DFT results

We ran GGA-PBEsol on ordered GeTe<sub>0.25</sub>S<sub>0.75</sub>Se (space group P3m1) and found that its density of states N(E) averaged over approximately E<sub>F</sub> ± 0.4 eV is 0.300 states/eV per atom.
When Mg<sub>3</sub>Zn<sub>4</sub>O<sub>7</sub> (space group R3m) (biaxially strained by +2% in the (11-20) plane) is calculated with rigid-ion Morse (force field), the volume is 12.1 Å^3/atom.
We ran GGA-PBEsol on ordered ZnS<sub>0.2</sub>Te<sub>0.8</sub> (space group R3m) and found that its E<sub>form</sub> is -0.34 eV atom⁻¹.
When SnSi7 (space group P-43m) (+0.5% biaxial strain in the (001) plane) is calculated with GFN1-xTB (tight binding), the minimum optical phonon frequency ω<sub>min</sub> at the Γ point (imaginary modes negative) is 73.90 cm^-1.